* Ir3 Si1 (space group No. 140): DFT (PBEsol) modulus of rigidity (G) 128 GPa, E 341 GPa